DFT results

Compound	Case	Theory	Remark	Result
hydroxylated m-HfO$_{2}$(-111) slab with 2.3 singly coordinated and 2.3 bridge-bonded OH groups per nm² of surface	O atom (in C4H10O3P; bonded to H and P; donating an H bond to O) of reacted BuPO3H2 (split into C4H10O3P (on Hf) and H (on O)), θ = 0.76 nm⁻²	r²SCAN ΔSCF on r²SCAN+rVV10 geometries	not checked against measurements; other products may be lower	core-level O 1s binding-energy shift (relative to O bonded to H and P in gaseous BuPO3H2) -1.68 eV; initial-state part of the O 1s shift (relative to O bonded to H and P in gaseous BuPO3H2) -0.19 eV; final-state (screening) part of the O 1s shift (relative to O bonded to H and P in gaseous BuPO3H2) -1.49 eV
In-Ga-Zn oxide (amorphous, 2:1:2 metal atomic ratio)	O atom (neighbours Ga at 1.95 Å (which has 4 O), Zn at 2.08 Å (4 O), In at 2.12 Å (6 O), In at 2.27 Å (6 O); 2.77 Å from the defect) at an O vacancy holding two H (charge 0; as two H on metals; the missing O was bonded to 2 In, 1 Ga and 1 Zn; nearest metals Zn at 1.9 Å, In at 2.2 Å, Ga at 2.3 Å, In at 2.6 Å and Zn at 3.1 Å)	LAK ΔSCF on r²SCAN geometries	not checked against measurements; a learned potential made the glass; includes a lasting rearrangement of the glass	O 1s core-level shift (CLS) from the mean O binding energy in the pristine film 0.17 eV
amorphous InGaZnO4 of low density (5.53 g/cm³)	O atom (neighbours Ga at 1.96 Å (which has 4 O), In at 2.21 Å (5 O), In at 2.21 Å (5 O), In at 2.23 Å (6 O)), defect-free, quenched sample 8	r²SCAN ΔSCF	not checked against measurements; a learned potential made the glass	O 1s core-level shift (CLS) from the mean O binding energy in the pristine film 0.38 eV
GaP	oxygen substituting for phosphorus (OP), charge -1, atom: O with 3 Ga at 1.93 to 2.07 Å, part of the defect	r²SCAN ΔSCF	such values missed their lab check	ΔE$_{B}$(O 1s) relative to O_P (q = +1) -1.28 eV; initial-state O 1s binding-energy shift with respect to the O_P defect with charge +1 -1.40 eV; final-state screening term in ΔE$_{B}$(O 1s) relative to O_P(q = +1) 0.12 eV
In-Ga-Zn oxide (amorphous, 2:1:1 metal atomic ratio)	O atom (neighbours In at 2.06 Å (which has 5 O), In at 2.13 Å (6 O), In at 2.15 Å (5 O); 2.97 Å from the defect) at an O vacancy (charge +2; the missing O was bonded to 1 In and 2 Ga; nearest metals In at 2.1 Å, Ga at 2.6 Å, Ga at 2.7 Å, Zn at 3.2 Å and In at 3.3 Å)	HSE06 ΔSCF on r²SCAN geometries	not checked against measurements; a learned potential made the glass; without the cell's charged background, about 0.2 eV higher per unit of positive charge	O 1s core-level shift (CLS) from the mean O binding energy in the pristine film -1.04 eV
In-Ga-Zn oxide (amorphous, 2:3:1 metal atomic ratio)	O atom (neighbours Zn at 1.96 Å (which has 4 O), Zn at 2.02 Å (4 O), In at 2.15 Å (5 O), In at 2.20 Å (5 O)), defect-free, melt-quenched sample 1	r²SCAN ΔSCF	not checked against measurements; a learned potential made the glass	O 1s core-level shift (CLS) from the mean O binding energy in the pristine film 0.09 eV
amorphous ZrO2 on amorphous Al2O3	O atom (bonded to 3 Al at 1.73 to 2.00 Å; 4.0 Å from the defect's centre; 2.6 Å into the amorphous Al2O3 from the interface) at interstitial H (charge -1; 0.3 Å into the amorphous ZrO2 from the interface) in a stack	PBEsol ΔSCF on HSE06 geometries	atoms' shifts narrowly missed their lab check; one small model of the interface; includes this model's interface dipole	E$_{B}$ − ⟨E$_{B}$⟩ for O 1s (average taken inside the amorphous ZrO$_{2}$ without the defect) 0.21 eV; initial-state term of the O 1s XPS chemical shift, measured from the mean peak position within the amorphous ZrO$_{2}$ layer of the model without the defect -0.93 eV; final-state relaxation component of the oxygen 1s photoemission shift from the average line inside the amorphous ZrO$_{2}$ before the defect is introduced 1.14 eV
α-cristobalite SiO$_{2}$(101) with OSiMe3 and OH coverages of 2.4 and 2.4 nm⁻²	O atom (in C2H4O; bonded to C, and to Si of the surface; accepting an H bond from O) of reacted MeCHO (turned into C3H7O (with CH3 from the slab, on Si)), θ = 0.61 nm⁻²	PBEsol ΔSCF on r²SCAN+rVV10 geometries	not checked against measurements; one of several forms of this termination; other products may be lower	core-level O 1s binding-energy shift (relative to O bonded to C in gaseous MeCHO) -1.55 eV